rev-vdW-DF2 run on SiH3SiH2SiH2 adspecies on the Si termination of Mo5Si3(110) (remark: this method missed its lab check; a bond is so stretched that an adsorbate may be little more than its pieces; some starts fell apart, so it may be short-lived) finished: ΔE_form (ref. SiH4(g) and H2(g)) = -1.75 eV
DD-PBE0 run on single O2 molecule in an interstitial position in amorphous 3:1 In-Ga oxide, at a void-edge site hosting molecular O2 (S = 1) at q = 0, neither O coordinated to a metal (remark: a learned potential made the glass; not checked against measurements, and a related check on crystals missed; one site in one model) finished: effective correlation energy U = 0.53 eV
B2GP-PLYP-D3(BJ)//ωB97X-D3(BJ) run on the gas-phase dissociative ionization e⁻ + AlMe2(CH2SiMe3) → AlMe2 + CH2SiMe3⁺ (rearranged) + 2 e⁻ (remark: not checked against measurements) finished: thermochemical threshold Eth(0 K) = 10.02 eV
scalar-relativistic LDA run on Be–Bi pair (neutral atoms, isolated), energy: CM frame, scattering: classical, potential: repulsive part, state: lowest found (remark: not checked against measurements) finished: σm at 100 eV = 2.76 Å², σm at 300 eV = 1.54 Å², σm at 1000 eV = 0.710 Å², σm at 3000 eV = 0.309 Å²
HSE06 on r²SCAN geometries run on reduced-density amorphous InGaZnO4 (ρ = 5.24 g cm⁻³), O atom (bonded to 2 In and 2 Zn; 3.26 Å from the defect) at interstitial H (charge -1; as a hydroxyl; nearest metals Zn at 2.7 Å, In at 2.8 Å, Ga at 2.8 Å, In at 3.0 Å and Zn at 3.1 Å) (remark: such values missed their lab check; a learned potential made the glass; metals trap two of the electrons, and in HSE06 such forms are almost never as stable as charge +1; includes a lasting rearrangement of the glass) finished: C_Q(¹⁷O) = 1.43 MHz
r²SCAN + a Boltzmann size-effect model run on CaNi2Si2 (I4/mmm), (110) top surface, current in that plane and perpendicular to [1-11], single crystal with fully diffuse surfaces (remark: not checked against measurements; its bulk resistivity comes from a calculation that missed its lab check) finished: square-wire resistivity at 295 K and 5 nm linewidth = 32.8 micro-ohm cm, square-wire resistivity at 295 K and 10 nm linewidth = 22.6 micro-ohm cm, square-wire resistivity at 295 K and 20 nm linewidth = 17.6 micro-ohm cm
PBE0-D3(BJ)//ωB97X-D3(BJ) run on gas-phase dissociative ionization e⁻ + AlH3(PMe3) → AlH3 + PMe3⁺ + 2 e⁻ (remark: not checked against measurements) finished: thermochemical threshold Eth(0 K) = 8.82 eV
r²SCAN+rVV10 run on hydroxylated monoclinic HfO2(-111), with 2.3 terminal OH and 2.3 bridging OH per nm², band of the antisymmetric C-H stretch of CH3 bonded to C (2 modes per cell) at the reacting site after the step O-H* + ZnEt2 → O-ZnEt* + C2H6, 1.3 nm² cell (remark: the product may have lower forms) finished: average bond length for the stretching mode = 1.097 Å, bond-parallel Cartesian force constant k∥ between the two bonded atoms = 28.6 eV/Å²
PW6B95-D3(BJ)//ωB97X-D3(BJ) run on gas-phase reaction TiCl4 + C6H5OH → Ti(OC6H5)Cl3 + HCl, second reactant: a molecular model of a phenolic hydroxyl; surface modeled: an oxidised carbon mask, or a resist (remark: not checked against measurements) finished: heat of reaction ΔH at 298 K = -10.5 kJ mol⁻¹
harmonic transition-state theory on RPBE//rev-vdW-DF2 run on dissociation of adsorbed CH2CHCHCH into CHCHCHCH* and H* on Al-terminated θ-CuAl2(001) finished: log10 of the forward rate constant in s⁻¹ at 200 °C = 1.1, log10 of the forward rate constant in s⁻¹ at 300 °C = 3.3, log10 of the forward rate constant in s⁻¹ at 400 °C = 4.8, log10(k_rev/s⁻¹) at 300 °C, per site at unit coverages = 7.8
a mean-field microkinetic model on optB88-vdW//rev-vdW-DF2 (worse than guessing on published processes) run on thermal ALD process for MoSi2 with Mo(C6H6)2 as the first precursor and SiH2I2 as the second reactant on Si-terminated tetragonal MoSi2(112), doses: 10 Pa for 2 s then 100 Pa for 10 s, with 5 s purges (remark: this model missed its lab check; the model has no sink for the precursor's carbon, so any that stays limits growth; some by-products' volatility is assumed; saturation is unsure, as dense layers rebuild the surface; no growth of MoSi2; that may be false, as this functional puts deposition too far uphill; not yet steady; the lack of growth may be false, as a ligand can't leave in the model) finished: net Mo atom uptake per ALD cycle at 200 °C = 0.00 atoms/nm², net Si atom uptake per ALD cycle at 200 °C = 0.00 atoms/nm²
HSE06 hybrid DFT run on low quartz (silica), Ir(Si), spin magnetic moments of 0 and 1 μB in charge states +1 and 0, respectively, metastable in charge state 0 (remark: such energies were too low in their lab check) finished: vertical photoluminescence energy for electron capture at charge +1 = 3.82 eV, E_abs for electron photoemission to the conduction band from q = 0 (vertical) = 6.56 eV, vertical emission energy for radiative capture of a hole by the defect in charge state 0 = 1.26 eV, Franck-Condon photoionization energy for hole release from charge +1 = 4.01 eV
r²SCAN+rVV10 run on SiC (4H polytype, (0001) surface, one OH bound to each top Si), aniline adsorbed, surface cell area 0.98 nm² (remark: not checked against measurements; on the hexagonally stacked one of this polytype's two terraces) finished: adsorption energy of the intact molecule, negative when bound = -0.64 eV
r2SCAN meta-GGA run on amorphous indium gallium oxide with an atomic In:Ga ratio of 2:1, In atom (neighbours O at 2.12, 2.16, 2.20, 2.23 and 2.25 Å; nearest metal Ga at 3.04 Å; 2.1 Å from the defect) with the most spin in its sphere at an O vacancy (charge +1; the missing O was bonded to 1 In and 2 Ga; nearest metals Ga at 2.0 Å, In at 2.1 Å, Ga at 2.6 Å, Ga at 2.9 Å and In at 3.6 Å) (remark: not checked against measurements; a learned potential made the glass; the structure isn't a minimum in HSE06; it may ionize in a larger cell; this method's Ga and In couplings were 30 to 70% too small in two measured radicals; the isotropic part lacks core polarization; this form is never the stable one in HSE06) finished: a_iso(¹¹⁵In) = 2162 MHz, weakest principal hyperfine coupling to the indium-115 nucleus = 2115 MHz, ¹¹⁵In hyperfine interaction along the principal axis of second-strongest coupling = 2119 MHz, strongest principal hyperfine coupling to the indium-115 nucleus = 2253 MHz
r²SCAN-D4/SMD//B3LYP-D4 run on hydrolytic Si–N scission by the acid H3O⁺(aq) in a SiH(OH)2-NHSiH3 cluster representing silicon nitride, 3 extra explicit H2O, [etchant] = 1 M, associative pathway (remark: this method missed its lab check; the change with temperature is unreliable; the vibrations don't confirm a saddle; ωB97M-V's Si-N barriers are far below those from measured etch rates) finished: log10 of the Eyring rate constant per bond (s⁻¹) at 80 °C and 1 M etchant = 5.5, log10 of the Eyring rate constant per bond (s⁻¹) at 160 °C and 1 M etchant = 5.1
DD-PBE0 on r²SCAN+rVV10 geometries run on TiO2 (rutile phase, 8-f.u. supercell, 1 Ti replaced with Sn), pseudomorphic (110) layer, equibiaxial strain -2%, crystal symmetry C2/m (remark: not checked against measurements) finished: computed energy band gap = 3.33 eV
ωB97M(2)//PBE0-D3(BJ) run on gaseous [VCl4]2 (remark: a ground state's spin is unsure) finished: E(triplet) − E(singlet) = 0.0 kJ mol⁻¹
rev-vdW-DF2 run on TiSi (Pnma), (111) surface, outer planes as cut: Ti/Ti/Si/Ti at depths of 0.0/0.3/0.5/0.7 Å, axes: 6.5 × 3.6 × 5.0 Å (remark: not checked against measurements) finished: WF = 3.65 eV
HSE06 ΔSCF on r²SCAN+rVV10 geometries run on clean GaAs(110), surface As atom (bonded to 3 Ga, and to Mo of the adsorbate; 0.3 Å below the adsorbate-free surface's top heavy atom) beside the adsorbed product of the step MoO2Cl2 → MoO2Cl* + Cl*, adsorption density 0.74 nm⁻² (remark: its lab check passed, but had no case like this; the product may have lower forms) finished: ΔEB(As 3d5/2) relative to the substrate line = 0.62 eV
LAK on r²SCAN geometries run on amorphous 4:2:3 indium-gallium-zinc oxide, O atom (bonded to 3 In and 1 Zn; 2.67 Å from the defect) at an O vacancy holding one H (charge -1; as H on metal; the missing O was bonded to 1 In, 1 Ga and 2 Zn; nearest metals In at 1.4 Å, In at 2.1 Å, In at 2.1 Å, Zn at 3.0 Å and Ga at 3.4 Å) (remark: such values missed their lab check; a learned potential made the glass; metals trap two of the electrons, and in HSE06 such forms are almost never as stable as charge +1) finished: C_Q(¹⁷O) = 2.92 MHz
r²SCAN+rVV10 on rescaled rev-vdW-DF2 geometries run on single Zr dopant replacing a host atom 4.3 Å under the Rh(111) surface (remark: the same calculation in rev-vdW-DF2 missed its lab check on pure metals; the slab may have a lower magnetic state) finished: E_sub (Zr replacing Rh, solid Zr and Rh as references) = -2.24 eV
DFT (PBEsol) run on O at the coincidence interface of Ir(111) with O-terminated α-quartz SiO2(0001), A = 0.83 nm² per solute, coincidence lattice of 13:4 surface meshes, azimuthal rotation 13.9°, SiO2 strained by -0.4% and -0.4% (remark: the same calculation in r2SCAN missed its lab check; an idealized interface, with no sites tried inside the SiO2; the partner has distorted; the fracture surfaces are metastable; the bare oxygen-rich face may have a lower form) finished: Rice-Wang change in work of separation per solute atom, solute on the Ir fracture surface (negative if embrittling) = -1.01 eV
PBEsol on r²SCAN geometries run on cubic ruthenium aluminide (Pm-3m, No. 221), vacancy-mediated migration of Co, on the Ru sublattice, in a pair with one Ru vacancy (remark: not checked against measurements; an upper bound; activation energies built on it missed their lab check) finished: barrier to long-range 3D migration = 2.35 eV, maximum saddle-point energy of the dopant-moving jumps, with the lowest dopant–vacancy pair as zero = 2.35 eV
r²SCAN + T-matrix and Boltzmann transport run on cubic diamond (carbon), Ba(C), charge q = 0, n_def = 1×10²⁰ cm⁻³ (remark: this method missed its lab check) finished: average rate of phonon scattering by defects at 4 THz = 20 ns⁻¹, average rate of phonon scattering by defects at 6 THz = 480 ns⁻¹, average rate of phonon scattering by defects at 8 THz = 260 ns⁻¹, average rate of phonon scattering by defects at 12 THz = 74 ns⁻¹, average rate of phonon scattering by defects at 16 THz = 150 ns⁻¹, average rate of phonon scattering by defects at 24 THz = 200 ns⁻¹
r²SCAN with semicore states run on amorphous gallium zinc oxide with an atomic Ga:Zn ratio of 1:1, O atom (bonded to 3 Ga at 1.86 to 1.89 Å), melt-quench model no. 1, without defects (remark: such values missed their lab check; a learned potential made the glass) finished: C_Q(¹⁷O) = 5.42 MHz
optB88-vdW//rev-vdW-DF2 run on reaction CH2CHCHCH* + O* → CHCHCHCH* + OH* on the Ru(0001) surface (remark: the same calculation in rev-vdW-DF2 missed its lab check) finished: activation energy Ea (reference: reactants adsorbed separately) = 1.67 eV
CCSD(T)//PBE0-D3(BJ) run on the gas-phase reaction SiH2Cl2 → SiHCl + HCl (remark: not checked against measurements) finished: ΔH‡_298K for a single step = 299.2 kJ mol⁻¹
ωB97M-V without VV10//ωB97X-D3(BJ) run on gaseous WCl(NH2), name: amidochlorotungsten (remark: not checked against measurements; a ground state's spin is unsure) finished: mean electronic polarisability at zero frequency = 10.7 Å3
r²SCAN+rVV10//rev-vdW-DF2 run on surface reaction MoO(NH)Cl2(ads) → MoO(HCl)NCl(ads) on Mo/N-terminated β-Mo2N(001) (remark: the same calculation in rev-vdW-DF2 missed its lab check) finished: barrier height from the adsorbed reactant to the transition state = 2.45 eV
r²SCAN+rVV10 run on F impurity at the coincidence-matched Ir(111)/bilayer-graphene heterointerface, most stable site, one solute atom per 0.83 nm², matched at 13:16 surface cells, rotated by 13.9°, graphene strained by -0.5% and -0.5% (remark: an idealized interface, with no sites tried inside the graphene) finished: nearest Ir neighbor distance of the F solute = 2.19 Å, nearest C neighbor distance of the F solute = 2.50 Å, F solute charge from Bader analysis = -0.65 e, Voronoi polyhedral volume of the F solute atom = 14.8 Å3
ωB97M-V//ωB97X-D3(BJ) run on the gas-phase dissociation TaHF4⁻ → TaHF3 + F⁻ (remark: not checked against measurements) finished: fragmentation energy at 0 K = 3.89 eV
r2SCAN meta-GGA run on amorphous In-Ga-Zn oxide (In:Ga:Zn = 1:3:6), O atom (bonded to 1 Ga and 2 Zn at 1.83 to 1.98 Å), defect-free, quenched sample 4 (remark: such values missed their lab check; a learned potential made the glass) finished: C_Q(¹⁷O) = 5.79 MHz, asymmetry parameter of the nuclear quadrupole interaction = 0.64